Compound; Space group; System; Theory; Remark; Result; lab value
Re3Ru; Imm2, #44; [001] axis strained uniaxially by -1.2%; PET-OMat-S (machine-learned potential); -; "E(ε) − E(0) 2.981 meV atom⁻¹; uniaxial stress (tension positive) -5.343 GPa"; -
SiS2; I4/mcm, #140; -; PBEsol+D3(BJ)+SOC; -; theoretical smallest direct gap 2.945 eV; -
TiNb11; Immm; at 2 GPa; r2SCAN; -; "unit-cell parameter a 4.638 Å; lattice parameter b 9.314 Å; c 9.832 Å; mass density 8.365 g/cm³; nearest-neighbor distance averaged over all atoms 2.821 Å; minimum distance from Ti to its nearest neighbors 2.852 Å"; -
MnGeF4; R-3m, #166; -; r²SCANh; -; largest local spin magnetic moment μ_spin 4.528 μB; -
Zr4TaN4; I4/m, #87; -; PET-OMAD-S (machine-learned potential); -; "elastic constant C44 84.78 GPa; Poisson's ratio ν_H in the Hill approximation 0.287; longitudinal acoustic velocity (polycrystalline average) 6.473 km/s; isotropic aggregate V_S 3.538 km/s; Debye temperature Θ_D from the average sound velocity 504.1 K"; -
SiGe; P-4m2; -; AM05; -; theoretical bandgap 0.34 eV; Si0.5Ge0.5 (alloy, amorphous): optical gap = 1.45 eV (film, hydrogenated a-Si,Ge:H, about 50 at.% Ge, glow discharge, Tauc plot)
SrAg2Te2; I4/mmm; -; r²SCAN+D3(BJ); -; electron effective mass 0.23 m₀; -
AgSbTe2; Amm2; -; RPA@r²SCAN; doubtful: it includes the strain energy of another functional's geometry; total energy with respect to the Cmmm structure 8.36 meV atom⁻¹; -
CdHg2Zn2S5; R3m, #160; -; Stillinger-Weber (force field); -; cell volume per atom 22.8 Å3/atom; -
Si4H8N2S2; C2/c, #15; -; r²SCAN+rVV10; -; cell volume per atom 13.8 Å3/atom; -
Ta2Nb3Au; Cmmm; -; r2SCAN; -; "electronic DOS in a window of about ±0.2 eV centered on the Fermi energy 0.926 states/eV per atom; modulus of rigidity (Hill average) 61.40 GPa; Hill-averaged Young's modulus 166.5 GPa; Poisson's ratio ν_H in the Hill approximation 0.356; longitudinal acoustic velocity (polycrystalline average) 4.588 km/s; isotropic aggregate V_S 2.171 km/s"; -
MgCd3Te4; Amm2; -; HSE06; -; "mass density 5.186 g/cm³; nearest-neighbor distance averaged over all atoms 2.819 Å"; -
Cd2CuHgTe4; Pmm2, #25; -; MACE-MPA-0 (machine-learned potential); -; E_form -0.28 eV per atom; -
NbV5; Cmmm, #65; -1% biaxial strain parallel to (001); PET-OMAD-S (machine-learned potential); -; cell volume per atom 13.6 Å3/atom; -
In4GeS3; I4/mmm, #139; -; MACE-MPA-0 (machine-learned potential); without LO-TO splitting; ω_max(Γ) 197 cm-1; -
C5H4N2O3Se2; P-1, #2; -; HSE06+D3; -; electron effective mass 2.76 m₀; -
URh2Ge2; I4/mmm, #139; -; r2SCAN; -; net magnetization 0.04 μ_B/atom; -
C8H6N2O2Se4; P-1, #2; -0.8% biaxial strain parallel to (100); HSE06+D3(BJ); doubtful; electron effective mass 0.72 m₀; -
V4Rh4As3P; Pm, #6; -; HSE06; -; "electronic DOS in a window of about ±0.4 eV centered on the Fermi energy 0.259 states/eV per atom; spin polarization P close to the Fermi level -23.92 %; largest local spin magnetic moment μ_spin 2.163 μB"; -
SnO; Pca21, #29; uniaxial [100] strain of +3%, laterally clamped; HSE06; -; "theoretical smallest direct gap 2.474 eV; hole effective mass m_h* harmonically averaged over directions 0.770 m₀; median energy of optical excitations 5.068 eV"; unstrained SnO (P4/nmm): smallest direct gap = 2.27 eV
C18H19F2FeN6O3S2; Cc, #9; -; LDA+U; -; net magnetization 0.10 μ_B/atom; -
InSeS; C2/m; -; HSE06+D3; -; bulk modulus K 46 GPa; -
Nb2MnTe4; C2/m; spins up-up-down; mBEEF; -; net magnetization 0.21 μ_B/atom; -
ZrCo2Al; P4/mmm, #123; ordering with P4/mmm symmetry, 67% of pairs unlike; PBEsol; -; "mass density 7.268 g/cm³; nearest-neighbor distance averaged over all atoms 2.598 Å"; -